[mBEEF] tetragonal RbAgC₂ (P4/mmm, #123), arsenic incorporated on the carbon sublattice (As_C), 1 in 16: net spin magnetization integrated over the cell = 1 μ_B, largest local magnetic moment (spin contribution) = 0.321 μ_B